With r2SCAN, we obtain for Ag₃Cu₂ (C2/m) a mean distance from the Cu site to its 12 nearest neighbours of 2.762 Å.
Calculations on CuMo (P2₁/m) with r2SCAN yield a mean distance from the Cu site to its 12 nearest neighbours of 2.698 Å.
Calculations on Cu₃Ti₂ (C2/m) with r2SCAN yield a mean distance from the Cu site to its 12 nearest neighbours of 2.691 Å.
Calculations on Al₃Cu (P2/c) with r2SCAN yield a mean distance from the Cu site to its 12 nearest neighbours of 2.742 Å.